According to r2SCAN+rVV10, the (100) surface of Mg2CdTeSe2 (Cmc21) (ending in CdTe over MgSe, from the bulk band edges) has an ionization potential of 6.30 eV.
According to DFT (r2SCAN), the (110) Rh5FeSc2B2 surface (P4/mbm) (terminated by a half-occupied layer of Fe, with ScRh2 beneath) has a tensile surface stress averaged over directions of 2.3 N/m.
According to r2SCAN+rVV10, the (110) surface of Ba2As (I4/mmm) (ending in half a plane of Ba over BaAs) has an outer atoms move out from slab middle (Ba) of 0.12 Å.
At the DFT (r2SCAN) level, the (011) surface of Zr5Pd9P7 (Amm2) (ending in P over Pd) shows a work function of 4.02 eV.
At the DFT (r2SCAN) level, the (11-1) surface of Gd4B3C4 (P2/m) (ending in GdBC over Gd2BC2) shows a work function of 2.88 eV.
According to r2SCAN+rVV10, GaSiSe (R-3m) has an exfoliation energy of 16.1 meV/Å², an exfoliation energy of 34 meV/atom, a layer ionisation energy of 5.73 eV and a layer electron affinity of 3.77 eV.
At the r2SCAN+rVV10 with HSE06 band edges level, a La_{Cu} center in Bi4Cu3La3 (I-43d) (at the chemical potential limit most favorable to the defect) (remark: further charges may be stable) shows a formation energy with Fermi level in mid gap of 5.17 eV.
According to hybrid DFT (HSE06), a P_{i} center in ordered In0.25Al0.75P (P-43m) (remark: further charges may be stable) has a transition level above valence band (+3/+1) of 0.00 eV, a transition level below conduction band (+3/+1) of 2.41 eV, a transition level above valence band (+1/-1) of 1.62 eV and a transition level below conduction band (+1/-1) of 0.79 eV.
According to hybrid DFT (HSE06), a Mg_{i} center in Ga4MgO7 (C2/c) (remark: further charges may be stable) has a transition level above valence band (+2/+1) of 4.35 eV, a transition level below conduction band (+2/+1) of 0.15 eV, a transition level above valence band (+1/0) of 4.47 eV and a transition level below conduction band (+1/0) of 0.04 eV.
According to DFT (r2SCAN), the (0001) AlNb4C3 MAX phase surface (Al-terminated, with Nb beneath and, on the other side, Nb-terminated, with C beneath) has a mean surface energy of 2.34 J/m² and a mean tensile surface stress averaged over directions of 1.9 N/m.
According to hybrid DFT (HSE06), the V_{La}–Hf_{La} pair in hexagonal La2O3 (P-3m1) (remark: a level of Hf_La(0) may be missing; the host may rearrange around v_La(0)) has a binding energy (positive if they attract) (between neutral defects) of 4.73 eV.
At the DFT (r2SCAN) level, the (210) surface of TiCuSi (Pnma) (ending in Si over Ti) shows an outer atoms move out from slab middle (Si) of 0.01 Å.
At the r2SCAN+rVV10 with HSE06 band edges level, F on O's site in Sr3GeO (Pnma) (in the growth that favours it most) shows a formation energy with Fermi level in mid gap of 0.45 eV.
According to hybrid DFT (HSE06), a random alloy of Zn0.875Mg0.125Al2O4 (Fd-3m) has a calculated band gap with spin-orbit coupling of 6.10 eV and a calculated gap bowing of 0.35 eV.
According to r2SCAN with HSE06 band edges, a Mg_{Ga} center in defect chalcopyrite Ga2ZnSe4 (2c site (0, 0.5, 0.25)) (remark: further charges may be stable) has a zero phonon line (electron capture at charge 0) of 2.00 eV, a relaxation energy (electron capture at charge 0) of 0.55 eV, a mean phonon energy (electron capture at charge 0) of 19 meV, a lower bound on the Huang Rhys factor (electron capture at charge 0) of 28.8, a classical barrier to nonradiative capture (electron capture at charge 0) of 0.97 eV and an emission peak if radiative (electron capture at charge 0) of 1.46 eV.
According to r2SCAN with HSE06 band edges, an Au_{Ba} center in AuAgBa4O6 (Cmcm) (8g site at (0.15, 0.93, 0.25)) (remark: further charges may be stable) has a zero phonon line (electron capture at charge 0) of 2.26 eV, a relaxation energy (electron capture at charge 0) of 0.40 eV, a mean phonon energy (electron capture at charge 0) of 47 meV, a lower bound on the Huang Rhys factor (electron capture at charge 0) of 8.6, a classical barrier to nonradiative capture (electron capture at charge 0) of 2.15 eV and an emission peak if radiative (electron capture at charge 0) of 1.86 eV.